DFT results

* fluorinated (010)-oriented beta-phase Ga2O3, fluorine areal density 11.6×10¹⁴ cm⁻², ligand transfer F* + BCl3 → Cl* + BFCl2, which hands Cl to a top Ga atom (originally bonded to 3 F and 2 O), surface unit cell of 1.37 nm²: r²SCAN+rVV10 (remark: not checked against measurements; the ligand ends on another atom; the surface is metastable, as it has a lower form) ΔE_rxn from the most strongly bound state found to the separated products 0.94 eV
* the reaction Ti(CH3)Cl3* → Ti(CH3)Cl2* + Cl* on Al-terminated Al3Ti(110): r²SCAN+rVV10//rev-vdW-DF2 (remark: this method puts whole depositions too far uphill; may include the slab's own magnetism) reaction energy with each species adsorbed separately 0.30 eV